Calculated properties

crystal & symmetry & system & functional & result & lab value \\
\hline
Te-I & - & -2% (0001) biaxial strain & DFT-PBE & lowest optical phonon at the zone centre (negative if imaginary) 80.14 cm⁻¹ & - \\
trigonal InB$_{2}$N$_{3}$ & P3m1 & [0001] axis strained uniaxially by -2.4% & TASK & computed band gap 0.72 eV & - \\
cubic Ir & Im$\bar{3}$m & - & LAK & magnetic moment 1.30 μB per atom & - \\
rhombohedral PbAl$_{2}$SnO$_{6}$ (lead aluminum tin oxide) & R32 & - & DFT-r2SCAN & density 7.415 g/cm³; mean distance to the nearest neighbour 1.976 Å; lattice constant a 5.291 Å; lattice constant c 13.19 Å; mean distance from the Sn site to its 3 nearest neighbours 2.036 Å & - \\
trigonal MgGeN$_{2}$ & P3m1 & [0001] axis strained uniaxially by +3% & DFT-r2SCAN & lattice constant a 3.193 Å; lattice constant c 5.514 Å; density 4.261 g/cm³; mean distance to the nearest neighbour 1.881 Å; shortest distance from Mg to its first shell of neighbours 1.993 Å; longest distance from Mg to its first shell of neighbours 2.221 Å & unstrained MgGeN2 (Pna21): density 4.41 g/cm³ (X-ray density, X-ray powder diffraction) \\
orthorhombic Co$_{3}$Ir intermetallic & Pmm2 & - & DFT-r2SCAN & density of states within about 0.2 eV of the Fermi level 0.844 states/eV per atom; mean Fermi velocity 3.418 10⁵ m/s; spin polarisation near the Fermi level -38.20 %; largest spin moment on one atom 1.935 μB & - \\
tetragonal YTaAg$_{3}$Ga$_{3}$ intermetallic & P$\bar{4}$m2 & +0.5% (110) biaxial strain & PET-OMAD-S (machine-learned potential) & volume 17.9 Å³ per atom & - \\
orthorhombic TaW$_{2}$O$_{8}$ (tantalum tungsten oxide) & Amm2 & - & DFT-PBEsol & volume 11.6 Å³ per atom & - \\
hexagonal BiVS$_{4}$ (bismuth vanadium sulfide) & P$\bar{6}$m2 & - & PBE+D3(BJ) & density of states within about 0.2 eV of the Fermi level 0.679 states/eV per atom; spin polarisation near the Fermi level -18.57 %; largest spin moment on one atom 0.802 μB & - \\
cubic W$_{7}$Co intermetallic & Im$\bar{3}$m & - & DFT-r2SCAN & computed band gap 0.00 eV & - \\
orthorhombic Pb$_{3}$TiZr$_{2}$O$_{9}$ (lead titanium zirconium oxide) & Cmmm & - & DFT-r2SCAN & volume 13.8 Å³ per atom & - \\
orthorhombic GeSi$_{2}$O$_{6}$ & C222 & [001] axis strained uniaxially by +0.8% & rigid-ion Morse (force field) & volume 14.9 Å³ per atom & - \\
rhombohedral HfNbCSi & R3m & - & PET-OMat-S (machine-learned potential) & volume 15.0 Å³ per atom & - \\
hexagonal PdNi intermetallic & P$\bar{6}$m2 & -0.75% (10$\bar{1}$0) biaxial strain & MEAM (force field) & volume 13.1 Å³ per atom & - \\
Al2PAs & R3m & +2.4% biaxial strain in the (0001) plane & DFT-r2SCAN & volume 22.5 Å³ per atom & - \\
rhombohedral Ta$_{4}$NbC$_{5}$ (tantalum niobium carbide) & R$\bar{3}$m & [0001] axis strained uniaxially by -2% & DFT-PBE & volume 11.1 Å³ per atom & - \\